Formula  System  Method  Remark  Result
rupture of the Si–O linkage of Si(OH)<sub>3</sub>-OH by H<sub>3</sub>PO<sub>4</sub> acting together with H<sub>3</sub>O⁺ in water  associative reaction path, 1 M etchant as a preformed complex, 3 added explicit waters  LC-ωPBE-D3(BJ)/SMD//B3LYP-D4  this method missed its lab check  Gibbs free energy of the reactant complex relative to the separated reactants at 25 °C 14.6 kJ/mol; ΔG(separated reactants → intermediate adduct) at 25 °C 42.0 kJ/mol; G<sub>rel</sub>(TS2) at 25 °C (Si–O bond rupture, isolated reactants = 0) 49.1 kJ/mol; Gibbs free energy change from the separated reactants to the product complex at 25 °C 13.5 kJ/mol
free pair of neutral boron and oxygen atoms  lowest electronic state found, classical scattering, repulsive part of the potential, vs. center-of-mass energy  scalar-relativistic LDA  not checked against measurements  momentum transfer cross-section σ<sub>mt</sub> at a collision energy of 100 eV 1.11 Å²; momentum transfer cross-section σ<sub>mt</sub> at a collision energy of 300 eV 0.555 Å²; momentum transfer cross-section σ<sub>mt</sub> at a collision energy of 1000 eV 0.193 Å²; momentum transfer cross-section σ<sub>mt</sub> at a collision energy of 3000 eV 0.0626 Å²
amorphous In-Ga-Zn oxide (In:Ga:Zn = 3:1:2)  O atom (bonded to 3 In and 1 Zn at 2.02 to 2.32 Å), defect-free, quenched sample 5  r2SCAN  such values missed their lab check; a learned potential made the glass  oxygen-17 quadrupolar coupling C_Q 1.79 MHz; η<sub>Q</sub> 0.57
a single Ru adatom on Rh(111) under 3% of biaxial compression  -  transition-state theory on r²SCAN+rVV10 with PBEsol's prefactor  not checked against measurements; the slab's magnetism may be an artefact  adatom hop rate per path along the easy diffusion direction at 25 °C 3.2e+10 s⁻¹; adatom hop rate per path along the easy diffusion direction at 100 °C 7.5e+10 s⁻¹
amorphous phase of InGaZnO<sub>4</sub> (3 K/ps quench)  Ga atom (bonded to 4 O; 3.44 Å from the defect) at an O vacancy (charge 0; the missing O was bonded to 1 Ga and 3 Zn; nearest metals Ga at 1.6 Å, Zn at 1.8 Å, Zn at 1.8 Å, Zn at 3.1 Å and Ga at 3.4 Å)  r2SCAN  such values missed their lab check; a learned potential made the glass  quadrupole interaction constant C_Q of the ⁷¹Ga nucleus 33.4 MHz; η<sub>Q</sub> 0.76
free-standing (101) slab of tetragonal (P42/nmc) ZrO<sub>2</sub> with 3 cation layers  indices referred to a 3.6 × 3.6 × 5.2 Å cell, in-plane lattice parameters optimized, as-cut areas used, clean surfaces  one-shot HSE06 on r²SCAN+rVV10 orbitals and geometries  not checked against measurements; the film left that phase as it relaxed, and what it became depends on the search  slab energy in excess of the bulk crystal divided by the total area of both surfaces 0.897 J m-2; energy with respect to the bulk monoclinic (P21/c) phase 521.1 meV per cation
a shorted capacitor of wurtzite GaN (0001) between MoSi2(110) electrodes  8 cation planes thick, tetragonal MoSi2 strained to fit the film, single domain, planes counted from the interface that the polarization points away from  r²SCAN+rVV10  not checked against measurements; the electrode is strained by up to 5.8%; an electrode reconstructed; an interface reacted  cation–anion polar displacement along the film normal in cation plane 1 0.65 Å; cation–anion polar displacement along the film normal in cation plane 2 0.64 Å; cation–anion polar displacement along the film normal in cation plane 3 0.64 Å; cation–anion polar displacement along the film normal in cation plane 4 0.64 Å; cation–anion polar displacement along the film normal in cation plane 5 0.65 Å; cation–anion polar displacement along the film normal in cation plane 6 0.65 Å
Hf(OiPr)4 adsorbed on TiN(111), with a full layer of O in the places of the next N, and H on one O in three  non-dissociative adsorption, θ = 0.62 nm⁻²  r²SCAN+rVV10  an idealized termination  surface deformation energy 0.91 eV; adsorbate deformation energy 1.12 eV; interaction energy of adsorbate and substrate frozen in their adsorbed geometries -4.78 eV; E<sub>ads</sub>,nl (nonlocal dispersion part of the adsorption energy) -1.11 eV